{"compound": "bare monoclinic HfO2(001)", "system": "surface Hf atom (bonded to 5 O, and to O of the adsorbate; 0.8 Å below the adsorbate-free surface's top heavy atom) beside reacted O3 (split into O2 (on Hf) and O (on Hf and O)), coverage 0.95 per nm²", "method": "PBEsol ΔSCF on r2SCAN+rVV10 geometries", "remark": "its lab check passed, but had no case like this; the surface is metastable, as it has a lower form; its calibration, in a metal, may not carry over; other products may be lower; less sure for a transition metal in a compound", "core-level Hf 4f7/2 binding energy (from the vacuum level of the adsorbate-free surface, calibrated to one measured line) [eV]": 21.65}